Simulation summary

Cs2K3CuBi2 in R3m by PBEsol+D3(BJ) → energy of mixing ΔE_mix (reference states: Cs5CuBi2 and K5CuBi2, both in space group R-3m) -18.21 meV atom⁻¹
Cs4KCuBi2 in R-3m by PBEsol+D3(BJ) → energy of mixing ΔE_mix (reference states: Cs5CuBi2 and K5CuBi2, both in space group R-3m) 36.15 meV atom⁻¹